Computed values

| Compound | Symmetry | Method | Remark | Excess enthalpy over a mechanical mixture of P42/m PdSe and P42/m PdS [meV/atom] |
|---|---|---|---|---|
| Pd2SeS | P4_2, no. 77 | OFR2 | doubtful: it includes the strain energy of another functional's geometry | 22.51 |